According to G0W0@ωB97X-D3(BJ)//ωB97X-D3(BJ), gaseous InCl(NEtMe) (name: chloro(ethylmethylamido)indium) (remark: not checked against measurements) has an IE of occupied level 25, numbered from the top with degenerate levels merged of 24.6 eV, an IE of occupied level 26, numbered from the top with degenerate levels merged of 28.0 eV and an IE of occupied level 27, numbered from the top with degenerate levels merged of 28.9 eV.
At the hybrid DFT (HSE06) level, Rh_Cd in zincblende cadmium telluride in F-43m shows a minimum stable charge state of -1 e.
According to DFT (r2SCAN), Ba-substituted Pbca Hf0.25Zr0.75O2 (antipolar orthorhombic), Ba/(all cations) = 6.25%, compensating O vacancy site fraction = 3.12% (σ = 0, single SQS configuration, Zr23Hf7Ba2O62) (remark: not checked against measurements) has a shortest cell edge in the pseudocubic setting of 5.038 Å, a pseudocubic lattice parameter b_pc, with a_pc ≤ b_pc ≤ c_pc of 5.156 Å and a max(a_pc, b_pc, c_pc) of 5.307 Å.
According to hybrid DFT (HSE06), interstitial oxygen near the interface between amorphous Al2O3 and the underlying amorphous InGa3Zn2O8 (4.4 Å inward from interface 1 in amorphous InGa3Zn2O8, bonded to 1 In + 2 O at q = +2 and to 1 Ga + 1 In + 1 Zn at q = -2) (remark: one site in one model; the defect moves or rebonds away from this site; its depth differs with its charge; this method missed its lab check) has a spacing of the (q/q−1) and (q+1/q) charge transition levels, U_eff = ε(q/q−1) − ε(q+1/q), at q = 0 of 0.84 eV and a spacing of the (q/q−1) and (q+1/q) charge transition levels, U_eff = ε(q/q−1) − ε(q+1/q), at q = -1 of -0.82 eV.
At the HSE06 at r²SCAN's lattice level, the Si_C-Si_C associate in 4H-silicon carbide in P6_3mc (4H polytype, charge state 0, point group Cs) shows an interatomic distance d_Si–Si from the defect Si, averaged over 4 adjacent Si atoms of 2.151 Å.
According to HSE06 on r²SCAN geometries, an O atom (bonded to 1 In and 2 Ga at 1.86 to 2.20 Å) in a-In-Ga-O (cation ratio In:Ga = 1:1) (defect-free, melt-quenched sample 8) (remark: such values missed their lab check; a learned potential made the glass) has a nuclear quadrupole coupling constant C_Q of ¹⁷O of 4.71 MHz.
According to DFT-LDA, monoclinic HfO2, space group P21/c, with Y on 6.25% and Mo on 3.12% of cation sites (σ = 0, single SQS configuration, Hf29Y2MoO64) (remark: not checked against measurements) has an energy difference from the polar Pca2_1 phase, E − E(Pca2_1) of -40.9 meV per formula unit.
At the PBEsol on HSE06 geometries level, Y_Zr in zircon-type ZrSiO4 (charge +1, spin 1, about C1 symmetry, nucleus: Y with 8 O at 2.20 to 2.61 Å, part of the defect, 2.61 Å from the atom with the most spin) shows a site spin magnetisation (Voronoi-cell integration) of 0.003 electrons.
According to hybrid DFT (HSE06), Al on Si's site next to N on O's site in Si2N2O in Cmc21 (charge 0, spin 1, about C1 symmetry, nucleus: Si with 4 N at 1.69 to 1.75 Å, 1.75 Å from the atom with the most spin) (remark: the isotropic part lacks core polarization) has a ²⁹Si A-tensor principal component of least magnitude of 23.9 MHz, a median-magnitude eigenvalue of A(²⁹Si) of 25.4 MHz and a ²⁹Si HF tensor principal value A_ii (largest in magnitude) of 25.5 MHz.
According to DFT (PBEsol), B at the coincidence interface of Mo(110) with TiN(001) (one solute atom per 0.84 nm², matched at 12:10 surface cells, rotated by 26.2°, TiN strained by -1.9% and -4.1%) (remark: the same calculation in r2SCAN missed its lab check; an idealized interface, with no sites tried inside the TiN; the fracture surfaces are metastable) has a change in Griffith work of interfacial separation per solute atom (Rice-Wang, negative if embrittling), solute on the TiN fracture surface of 4.34 eV.
According to LC-ωPBE-D3(BJ)/SMD//B3LYP-D4, the aqueous-phase oxidation of In(OH)2(H2O)-PH2 (a model cluster for InP) with H2O2 at the In-P bond (with 4 more explicit water molecules and 1 mol dm⁻³ etchant, oxidation in more than one step, not the most favourable route found) (remark: this method missed its lab check; the metal has fewer neighbors than in many solids, so may react far more easily than its film; the metal may hold too few waters; ωB97M-V's barriers on metals are below measured ones) has a Gibbs free energy barrier at 25 °C (largest rise from the reactants or any preceding minimum) of 139.2 kJ/mol.
According to DFT (r2SCAN), an O atom (bonded to 2 In and 2 Zn; 2.76 Å from the defect) (the higher in coupling of 2 such) at an O vacancy holding two H (charge 0; as two H on metals; the missing O was bonded to 2 In and 2 Zn; nearest metals In at 2.0 Å, Zn at 2.1 Å, Zn at 2.2 Å, In at 2.9 Å and Ga at 3.1 Å) in non-crystalline In–Ga–Zn oxide with [In]:[Ga]:[Zn] = 1:1:4 (remark: such values missed their lab check; a learned potential made the glass; the sign means little, as η is near 1) has a nuclear quadrupole coupling constant C_Q of ¹⁷O of 2.98 MHz and a η (EFG) of 0.91.